[DFT (r2SCAN)] Cd3HgZn2Te6 (space group Pm), Sb substituting for Te (next to 1 Cd and 3 Zn), 1 in 12: unit cell dimension a = 7.795 angstrom, length of lattice vector b = 4.520 angstrom, c-axis length = 11.17 angstrom, ⟨d⟩ from the doped site to its 4 NNs = 2.655 angstrom, atomic volume change ΔΩ/Ω0 = -0.340 %
[DFT (PBEsol)] YAlN2 (100) surface (space group #33), 11.9 Å thin film: IP = 3.02 eV
[MACE-MPA-0 (machine-learned potential)] Ta5BGe3 (space group #193), neutral point defect Vac_Ta (17-fold site), 36-atom supercell, referenced to the pure elements: defect formation energy = 2.44 eV
[DFT (PBEsol)] LaAlSi2 (11-20) surface (space group #164), 10.4 Å thin film: vacuum work function = 3.68 eV
[DFT (LDA)] YCu6Ge2 (space group P4/mmm), neutral B interstitial, 36-atom cell, from the pure elements (remark: doubtful: it includes the strain energy of another functional's geometry): defect formation energy = 1.10 eV
[hybrid DFT (HSE06)] Ag2In3 (space group #127): computed band-gap energy = 0.00 eV
[MACE-MPA-0+D3(BJ) (machine-learned potential)] BaCaSi (010) surface (space group #62), 7.5 Å thin film: surface formation energy = 0.75 J/m2
[MACE-MPA-0 (machine-learned potential)] Rh2Ni (space group Pmmn) (remark: without LO-TO splitting): highest optical phonon frequency at Γ = 214 cm^-1
[DFT (LDA)] Co4Ni2Cu (space group #156) (remark: doubtful: it includes the strain energy of another functional's geometry): ΔEf = 0.02 eV per atom
[DFT (r2SCAN)] Ba2Bi2O5 (space group #62): ΔEf = -2.13 eV per atom
[r²SCAN+SOC] Hf5TiN6 (space group #187), neutral point defect Vac_Ti, 48-atom supercell, referenced to the pure elements (remark: doubtful: it includes the strain energy of another functional's geometry): defect formation energy = 4.12 eV
[MS-PBEl] LiTaCoGa (space group #216), point defect Nb_Ta, on 1 of 8 sublattice sites (remark: doubtful: it includes the strain energy of another functional's geometry): energy of substitution = -0.14 eV
[DFT (PBEsol)] LuNiGa2 (space group #63): cell volume per atom = 16.0 Å^3/atom
[DFT (PBEsol)] Hf3Sc3Ru4Ni2 (space group #139): cell volume per atom = 15.9 Å^3/atom
[DFT (r2SCAN)] Mg4AgIn5 (110) surface (space group #123), 6.8 Å thin film (remark: doubtful): average DOS within approximately ±0.2 eV of the Fermi level = 0.440 states/eV per atom
[HISS] YBiO2I2, sheet (remark: doubtful): IP = 7.18 eV
[SOGGA] ZrCrGe (space group #157): average DOS within approximately ±0.4 eV of the Fermi level = 0.658 states/eV per atom, degree of spin polarisation around EF = 2.42 %, maximum site-projected spin moment = 1.995 μB
[DFT (PBEsol)] CaFe2SiP, (100) film, about 8 Å thick, with Y for the outermost Ca (remark: doubtful: the cells may differ in a second way, such as a distortion that only some of them made, so their differences needn't come from the stated change): average DOS within approximately ±0.2 eV of the Fermi level = 0.822 states/eV per atom, degree of spin polarisation around EF = 4.27 %, maximum site-projected spin moment = 1.251 μB
[DFT (PBEsol)] VMo4Si3 (space group #140): cell volume per atom = 13.7 Å^3/atom
[HSE12] CaCr2O6 (space group C2/m), Sc substituting for Ca, 1 in 4: computed largest Eg near the Fermi energy = 1.351 eV, computed occupied-unoccupied gap = 0.000 eV, cell spin magnetic moment = 9 μB, maximum site-projected spin moment = 1.655 μB
[r²SCAN+D3(BJ)-ATM] Hf4SSe6Te (space group Cm), sheet, 2 layers: cleavage energy Ecl = 0.26 J/m2
[DFT (r2SCAN)] La3Ir2PtSn3 (space group #157), point defect In_Sn, on 1 of 9 sublattice sites: energy of substitution = 0.25 eV
[GW (G₀W₀@r²SCAN)] CdAl4Sb4S (space group #8), point defect Bi_Sb (site 2 of 4), on 1 of 12 sublattice sites: computed largest Eg near the Fermi energy = 1.336 eV, computed occupied-unoccupied gap = 1.336 eV
[r²SCAN-L] Na2PtS2 (space group Cmc21), Te substituting for S (7-fold site), 1 in 12: computed largest Eg near the Fermi energy = 1.225 eV, computed occupied-unoccupied gap = 1.225 eV
[WC] HfGeO4 (hafnium germanate) (space group #113), (100) facet, 11.6 Å thin film: EA = 4.42 eV
[DFT (PBEsol)] Pd5Ni4 (space group #71), point defect Cu_Ni, 8.33% Cu-doped: average DOS within approximately ±0.4 eV of the Fermi level = 1.450 states/eV per atom, degree of spin polarisation around EF = -54.34 %, cell spin magnetic moment = 13.21 μB, maximum site-projected spin moment = 0.865 μB
[DFT (PBEsol)] InAl4PSb4 (space group #82): B0 = 57 GPa
[hybrid DFT (HSE06)] KIBr2 (space group #166): computed band-gap energy = 2.93 eV
[hybrid DFT (HSE06)] HfZrAl (space group #194): c33 = 202.7 GPa, c44 = 72.25 GPa, highest phonon frequency at q = 0 for the cell used in the calculation = 301.8 cm^-1, mixing energy relative to Zr2Al and Hf2Al in the P63/mmc structure = 9.452 meV/atom, Poisson's ratio (Voigt–Reuss–Hill average) = 0.264, vL (polycrystal) = 4.929 km s⁻¹
[AM05] GaNbO4 (gallium niobate) (space group #12) (remark: doubtful: it includes the strain energy of another functional's geometry): ΔEf = -2.43 eV per atom
[r²SCAN+rVV10] In3AlO6 (11-20) surface (space group #187), 5.1 Å thin film: EA = 4.52 eV
[DFT (r2SCAN)] BaSrMgAs2 (space group #36): CBM effective mass = 0.36 mₑ